IrB (P6̄m2, no. 187) was studied in r²SCAN, where its magnetic moment per atom equals 0.00 μB/atom.
Ru3IrTe6Se2 (R-3) was studied in r²SCAN, where its shear modulus equals 85 GPa and its Young's modulus E equals 209 GPa.